Simulation summary

Eu3 Ga1 O1 (I4/mcm) by r2SCAN => D(E_F) 1.17 per eV per atom
Be4 I1 P1 Te2 (I-42m) by the study of doping limits (r2SCAN+rVV10, against HSE06's band edges) => p-type pinning level E_pin − E_VBM 0.55 eV, n-type Fermi-level pinning position below the conduction band edge 1.28 eV, lower of the two doping limits, each measured into the gap from its band edge 0.55 eV
NbPS (Immm) by r2SCAN => ΔH_f -0.96 eV atom⁻¹
Ca2 K1 O10 Ta3 (P21/m) by HSE06 => calculated energy band gap 4.35 eV
Ta10Ni2Rh3 (Pnnm), (100) surface, no spin by r2SCAN => surface formation energy 2.80 J m⁻²
Ni1 P2 Ru1 (Pmn21) by r2SCAN => ΔH_f -0.51 eV atom⁻¹
Au3 Ir4 Pt1 Ti8 Zn2 (Amm2) by r2SCAN => ΔH_f -0.66 eV atom⁻¹
Ba1 Bi1 In1 S4 Se1 Sr1 (Cmc21) by r2SCAN+rVV10 => modulus of elasticity in shear 24 GPa, Young's modulus (Y) 61 GPa
Cd8SnSi3O16 (C222) by HSE06 => calculated energy band gap 2.75 eV
Cu2 O3 Si1 (P41) by HSE06 => ΔH_f -1.67 eV atom⁻¹
B1 Ge3 Nb5 (I4/mcm), (001)-oriented surface by r2SCAN (remark: perhaps lowered by a distortion) => surface formation energy 1.87 J m⁻²
Ga1 In1 Se3 (P31c) by r2SCAN+rVV10 => exfoliation energy 16.0 meV Å⁻²
La1 Pd5 (P6/mmm) by r2SCAN => ΔH_f -0.59 eV atom⁻¹
Ru2 Sn1 Zn1 (P63/mmc), (10-10)-oriented surface by r2SCAN+rVV10 => workfunction 4.39 eV
Cu1 Lu1 S2 (C2/m) by r2SCAN+rVV10 => ΔH_f -1.51 eV atom⁻¹
Al1 Ga1 S2 Se2 Yb1 (P4) by r2SCAN => calculated energy band gap 0.28 eV